Calculated properties

- gallium telluride Ga2Te5 (I4/m), zirconium-for-gallium substitution (Zr_Ga), on 1 of 8 sublattice sites: HSE06 (remark: doubtful: it includes the strain energy of another functional's geometry) substitution energy 0.10 eV